With r2SCAN+U, we obtain for CoAl2O4 in P3m1 a band gap pressure coefficient of -12.6 meV/GPa, a theoretical band gap volume deformation potential of 2.66 eV, a theoretical volume deformation potential of the minimum direct band gap of 0.76 eV, a d ln M/d ln V of 0.05 and a bulk modulus −V(∂P/∂V) of 211 GPa.
Calculations on RbSmSe2 in R-3m with r2SCAN+rVV10 (remark: 4f levels left out) yield a band gap pressure coefficient of -53.3 meV/GPa, a theoretical band gap volume deformation potential of 2.13 eV, a theoretical volume deformation potential of the minimum direct band gap of 2.24 eV and a bulk modulus −V(∂P/∂V) of 40.0 GPa.